* Anh-B (Mg14Si5O24), ε_biax = +2% in the (001) plane, all other strains zero: AM05 energy relative to the unstrained cell 8.568 meV/atom, mean in-plane stress, positive in tension 6.569 GPa
* CdO (Fm-3m), -2% biaxial strain in the (001) plane: PET-OMat-S (machine-learned potential) energy relative to the unstrained cell 6.327 meV/atom, mean in-plane stress, positive in tension -3.890 GPa
* TiO2(B) (C2/m), +2.25% shear strain between [001] and [010]: Buckingham (force field) energy relative to the unstrained cell 0.673 meV/atom, shear stress 0.806 GPa
* Sn3Ge12Si (R3m), ε_biax = +1.6% in the (0001) plane, all other strains zero: SevenNet-l3i5 (machine-learned potential) energy relative to the unstrained cell 4.893 meV/atom, mean in-plane stress, positive in tension 1.846 GPa
* SnS2 (tin disulfide), free-standing 2D crystal, +2% equibiaxial in-plane strain: LDA energy relative to the unstrained cell 8.949 meV/atom, mean in-plane stress, positive in tension 1.808 N/m
* M'-type yttrium tantalate, +1.2% [100]/[010] shear strain: MACE-MPA-0+D3(BJ) (machine-learned potential) energy relative to the unstrained cell 0.355 meV/atom, shear stress 0.765 GPa
* Cu3WTi4 (P4/mmm), ε_biax = -1.5% in the (100) plane: CHGNet 0.3.0 (machine-learned potential) energy relative to the unstrained cell 1.187 meV/atom, mean in-plane stress, positive in tension -0.842 GPa
* TaAsP (P2/c), uniaxial [010] strain of +1.6%: PET-MAD-S 1.6 (machine-learned potential) energy relative to the unstrained cell 2.026 meV/atom, uniaxial stress, positive in tension 2.381 GPa
* stannite-type HgCu2GeS4, uniaxial [100] strain of +2%: PBEsol energy relative to the unstrained cell 1.086 meV/atom, uniaxial stress, positive in tension 1.006 GPa
* Mo3Ti4 (C2/m), ε_biax = +1.5% in the (100) plane: SevenNet-l3i5 (machine-learned potential) energy relative to the unstrained cell 2.638 meV/atom, mean in-plane stress, positive in tension 1.691 GPa
* KPH (P1), uniaxial [100] strain of -3%: PET-OMat-S (machine-learned potential) (remark: doubtful: this method may have relaxed the cell to another structure than the given one) energy relative to the unstrained cell 1.127 meV/atom, uniaxial stress, positive in tension -0.399 GPa
* CoRb2F6 (Fm-3m), uniaxial [001] strain of -2.4%: PBEsol (remark: doubtful) energy relative to the unstrained cell 0.552 meV/atom, uniaxial stress, positive in tension -0.479 GPa
* orthorhombic perovskite barium titanate, +3.6% [001]/[010] shear strain: SevenNet-l3i5 (machine-learned potential) energy relative to the unstrained cell 0.886 meV/atom, shear stress 0.573 GPa
* L10 CuAu (P4/mmm), ε_biax = -1.5% in the (100) plane: EAM (force field) energy relative to the unstrained cell 5.582 meV/atom, mean in-plane stress, positive in tension -4.186 GPa
* AlIn5P5Sb (P3m1), under uniaxial strain of +2% in the [1-100] direction, other dimensions fixed: r2SCAN energy relative to the unstrained cell 3.335 meV/atom, uniaxial stress, positive in tension 2.121 GPa
* C16 CuAl2, ε_biax = -2.4% in the (100) plane: r2SCAN (remark: doubtful) energy relative to the unstrained cell 12.22 meV/atom
* Sn3CdPb2S6 (C2/m), uniaxial [100] strain of -3%: PBEsol energy relative to the unstrained cell 6.572 meV/atom, uniaxial stress, positive in tension -2.811 GPa
* GeO2 (germanium dioxide) (C2/m), under uniaxial strain of +1% in the [001] direction, other dimensions fixed: rigid-ion Morse (force field) energy relative to the unstrained cell 0.595 meV/atom, uniaxial stress, positive in tension 0.772 GPa
* face-centered cubic argon, ε_biax = +1.6% in the (111) plane, all other strains zero: r²SCAN+D3(BJ) energy relative to the unstrained cell 0.434 meV/atom, mean in-plane stress, positive in tension 0.110 GPa
* SnHf4S4Se6 (P3m1), under uniaxial strain of +3% in the [1-100] direction, other dimensions fixed: rev-vdW-DF2 energy relative to the unstrained cell 7.854 meV/atom, uniaxial stress, positive in tension 3.498 GPa
* VO2 (vanadium dioxide) (Cmcm), ε_biax = +1.5% in the (001) plane: PET-OMat-S (machine-learned potential) energy relative to the unstrained cell 3.491 meV/atom, mean in-plane stress, positive in tension 2.983 GPa
* Al4SiO8 (C2/m), ε_biax = -3.6% in the (001) plane: PET-OMat-S+D3(BJ) (machine-learned potential) energy relative to the unstrained cell 26.92 meV/atom, mean in-plane stress, positive in tension -11.17 GPa
* AgBC4N4 (silver tetracyanoborate) (P-43m), ε_biax = +1.6% in the (001) plane: LDA energy relative to the unstrained cell 0.192 meV/atom, mean in-plane stress, positive in tension 0.110 GPa
* CHN5O3 (Cc), uniaxial [001] strain of -1.6%: rVV10 energy relative to the unstrained cell 0.138 meV/atom, uniaxial stress, positive in tension -0.239 GPa